{"compound": "Ra2Cu2AmNbO8", "space_group": "P4/mmm", "method": "r²SCAN+U", "nearest neighbours (Nb–O) [Å]": 1.96, "nearest neighbours (Cu–O) [Å]": 2.00, "nearest neighbours (Am–O) [Å]": 2.47, "nearest neighbours (Ra–O) [Å]": 2.85}